DFT results

Formula; Symmetry; System; Functional; Remark; Result
Ti₂AlC; P6₃/mmc, No. 194; Cd atom occupying a Ti lattice site; optB86b-vdW on r²SCAN geometries; not checked against measurements; solution energy (against bulk Cd and bulk Ti) 3.55 eV
titanium diboride; P6/mmm, No. 191; C bound to the Ti vacancy, C neighboring 3 B, matrix B moved off the regular sites, counting the energy to form the vacancy, diamond as C source, removed Ti sent to its elemental reservoir; r²SCAN+rVV10 on rescaled r²SCAN geometries; not checked against measurements; solution energy (without zero-point energy) 7.93 eV